Crystal, System, Functional, Remark, "Minimum principal component of the elastic dipole tensor, charge state -2, Fermi level at the valence band maximum (positive for expansion) [eV]", "P2 (principal elastic dipole components ordered P1 ≤ P2 ≤ P3, positive = expansive), q = -2, EF = E_VBM [eV]", "Largest elastic dipole eigenvalue at charge -2, Fermi energy at the valence-band maximum (positive if the lattice expands) [eV]"
cubic Y₂O₃, "Zr_Y–Ge_Y pair, most favourable atomic arrangement for each defect charge", r²SCAN, not checked against measurements, -1.9, 7.4, 8.8